wurtzite AlN (P6_3mc, hexagonal), B_Al-Hf_Al pair, charge 0, spin 1/2, about C1 symmetry, nucleus: Al with 4 N at 1.87 to 1.89 Å, 3.06 Å from the atom with the most spin
functional: r2SCAN on HSE06 geometries
remark: the isotropic part lacks core polarization
isotropic ²⁷Al HFCC: 36.7 MHz
axial part b of the aluminum-27 hyperfine interaction (A∥ = A_iso + 2b): -0.38 MHz